Calculated properties

CaGe2P2 (R-3m) | r²SCAN | mean atomic volume: 20.7 Å3/atom
MnNi5Zn6 (Immm) | SevenNet-0 (machine-learned potential) | bulk modulus: 134 GPa
Mn3Sn2 (Pnma), +5.4% shear strain between [100] and [010] | PET-OMat-S (machine-learned potential) | strain energy per atom: 9.155 meV atom⁻¹ | shear stress σs: 3.045 GPa
C15 ZrCo2 (Fd-3m), +1% biaxial strain in the (001) plane | r²SCAN-L | near-Fermi-level density of states (DOS, window half-width ≈ 0.2 eV): 1.304 states/eV per atom | strain energy per atom: 2.212 meV atom⁻¹ | average in-plane stress (σxx + σyy)/2 (tensile > 0): 2.866 GPa